Computed values

Calculations on As<sub>3</sub>Ga<sub>5</sub>NP(100) (Imm2) (7.6 Å film) with WC yield an electron affinity of 4.52 eV.
With TPSS, we obtain for a (110)-oriented surface of Br₃CsZn (C2/m, no. 12) (7.7-Å-thick slab) an electron affinity of 2.26 eV.
With r2SCAN+D3(BJ)-ATM, we obtain for a neutral Se-on-Te antisite in a sheet of Mo2Se3Te (36-atom cell) (remark: doubtful) an electron affinity of 4.19 eV.
With HISS, we obtain for Pb<sub>3</sub>SeSn<sub>2</sub>Te<sub>4</sub>(100) (I4/mmm) (4.5 Å film) an electron affinity of 3.52 eV.